Simulation summary

Formula	Space group	Case	Theory	Remark	Substitution energy [eV]
Mo3WS6Te2	P3m1, trigonal	substitutional Fe on the Mo site (FeMo) (site 1 of 3), substituted fraction x = 1/9	rVV10	-	2.75
Sn2Pt4LaCa	P-6m2, hexagonal	substitutional In on the Sn site (InSn), substituted fraction x = 1/8	MACE-MPA-0 (machine-learned potential)	-	0.24
MnAuK2Br6	P-1, triclinic	substitutional Cs on the K site (CsK), substituted fraction x = 1/6	HSE06 hybrid DFT	-	-0.25
Al3PtTaTi	Amm2, orthorhombic	substitutional Ni on the Pt site (NiPt), substituted fraction x = 1/6	MACE-MPA-0 (machine-learned potential)	-	1.07
TaTiHf2N	P4/mmm, tetragonal	substitutional Nb on the Hf site (NbHf), substituted fraction x = 1/12	SevenNet-0 (machine-learned potential)	-	0.20
V2Mo2S7Se	P1, triclinic	substitutional Sb on the S site (Sb_S) (site 1 of 7), substituted fraction x = 1/14	PET-OMat-S (machine-learned potential)	doubtful: it includes the strain energy of another functional's geometry	2.05
Zr3Fe	P4/mmm	Zn substituting for Fe, 1 in 8	DFT-LDA	doubtful: it includes the strain energy of another functional's geometry	-0.26
PdTi4	I4/mmm, tetragonal	substitutional Ta on the Ti site (TaTi) (next to 1 Pd and 13 Ti), substituted fraction x = 1/20	r2SCAN meta-GGA	-	-0.07
Ga7P2As5	I-4m2	Te substituting for As (site 3 of 3), 1 in 10	r2SCAN+D3(BJ)-ATM	doubtful	1.49
Zn4S2SeTe	Pm, monoclinic	substitutional As on the S site (AsS) (site 1 of 2), -2.4% in-plane biaxial strain, (001)-oriented (hexagonal parent {10-10}), doping level 1 in 8	GGA-PBEsol	-	1.97
GaPt3La2Si4	C222, orthorhombic	substitutional Lu on the La site (LuLa), substituted fraction x = 1/6	GGA-PBEsol	-	0.83
Al5GaSb6	R3, rhombohedral	substitutional Sn on the Ga site (SnGa), substituted fraction x = 1/4	GGA-PBEsol	-	0.91
Mg3PtPd2Zn3	P-62m	Cd substituting for Zn, 1 in 9	BEEF-vdW	doubtful: it includes the strain energy of another functional's geometry	0.18
InWO4	P2_1/c, monoclinic	substitutional N on the O site (NO) (2-fold site), substituted fraction x = 1/16	r2SCAN meta-GGA	-	2.40
L10 IrNb	-	substitutional Li on the Ir site (LiIr), substituted fraction x = 1/16	HSE06 hybrid DFT	doubtful: it includes the strain energy of another functional's geometry	1.67
triclinic W2La2O9	-	substitutional Ti on the La site (TiLa) (site 1 of 2), substituted fraction x = 1/4	HSE06 hybrid DFT	-	4.05
MoVSb4	Cm, monoclinic	substitutional As on the Sb site (As_Sb) (next to 2 Mo, 3 Sb and 1 V), substituted fraction x = 1/24	r2SCAN+SOC	doubtful: it includes the strain energy of another functional's geometry	-0.41
indium germanate	Fd-3m, cubic	substitutional Mn on the Ge site (MnGe), substituted fraction x = 1/8	GGA-PBEsol	-	0.01
RhNb	P4/mmm, tetragonal	substitutional Mn on the Nb site (MnNb), substituted fraction x = 1/16	r2SCAN+rVV10	-	0.71
NbTiCN	I4_1md, tetragonal	substitutional Ta on the Nb site (TaNb), substituted fraction x = 1/8	HSE06 hybrid DFT	-	-0.11
Zn3Se2Te	C222, orthorhombic	substitutional Fe on the Zn site (FeZn) (next to 3 Se and 1 Te), substituted fraction x = 1/12	r2SCAN+rVV10	doubtful: it includes the strain energy of another functional's geometry	1.22
FeMnSi2	Fm-3m, cubic	substitutional Re on the Mn site (ReMn), substituted fraction x = 1/8	r2SCAN+rVV10	-	0.77
SnThRb2S4	P2/m, monoclinic	substitutional Cs on the Rb site (CsRb) (site 2 of 2), substituted fraction x = 1/8	r2SCAN meta-GGA	-	0.04
Ti2GaC MAX phase	P63/mmc	Tl substituting for Ga, 1 in 8	DFT-LDA	doubtful: it includes the strain energy of another functional's geometry	0.73